Ti3Ta3C4Si2 (P3m1, No. 156)
functional: PET-OMAD-S (machine-learned potential)
isotropic shear modulus μ (Hill approximation): 121.1 GPa
VRH Young's modulus: 303.4 GPa
elastic tensor component C11: 327.7 GPa
elastic tensor component C12: 115.4 GPa
elastic tensor component C13: 156.9 GPa
elastic tensor component C33: 330.0 GPa

Mg4ZnSe2Te3 (R3m, No. 160)
functional: HSE
computed minimum direct band gap: 1.932 eV
orientationally averaged effective hole mass (harmonic average): 0.494 m₀

CoIn2 (I4/mcm)
functional: SevenNet-0 (machine-learned potential)
bulk elastic modulus: 59 GPa

hcp Pd (P63/mmc)
functional: vdW-DF3-opt1
wavenumber of the lowest-lying optical phonon at the Brillouin zone centre (negative if imaginary): 69.90 cm⁻¹

VPd3 (Fmmm, No. 69)
functional: HSE
computed band gap: 0.0 eV

VRu2 (Immm, No. 71), -1.6% biaxial strain in the (100) plane
functional: MS2
electronic density of states near the Fermi level (within about 0.2 eV): 1.285 states/eV per atom
mean Fermi speed: 3.510 10⁵ m/s

Ag3InCu2Sn2 (Amm2), on the lattice of Ag3AuCu2Sn2
functional: HISS
computed band gap: 0.0 eV

Y2Co4AlGa3 (Amm2), on the lattice of Y2Rh4AlGa3
functional: HSE
computed band gap: 0.0 eV

Ta6MoRh (Cmmm, No. 65), on the lattice of V6MoRh
functional: GGA-PBEsol
electronic density of states near the Fermi level (within about 0.2 eV): 0.434 states/eV per atom

Sc2Se3 (Immm, No. 71), +1% uniaxial strain along [010], other dimensions held
functional: DFT-LDA
E_strain: 1.224 meV atom⁻¹
tension-positive uniaxial stress: 1.673 GPa

ScRh2Cu (P4/mmm, No. 123)
functional: DFT-LDA
electronic density of states near the Fermi level (within about 0.2 eV): 1.167 states/eV per atom
mean Fermi speed: 2.941 10⁵ m/s

BaRhSnGe2 (I4mm, No. 107), on the lattice of BaNiSnGe2
functional: GGA-PBEsol
resistivity ρ at 300 K: 20 uOhm cm

MgOsO4 (P2/c, No. 13)
functional: GGA-PBEsol
bulk elastic modulus: 142 GPa

Ga2TeSe (R-3m), +3% shear strain between [11-20] and [1-100]
functional: r²SCAN
remark: doubtful: the differences between the cells may be largely numerical noise or rounding
isotropically averaged Drude plasma energy: 7.219 eV
product of resistivity and electron mean free path, averaged over directions: 10.44 10⁻¹⁶ Ω m²

MnZnO2 (P-4m2, No. 115)
functional: PBEsol+SOC
net spin moment: 1.2 μB/atom

ScZrV2P2 (I4mm)
functional: r2SCAN+SOC
volume: 15 Å³/atom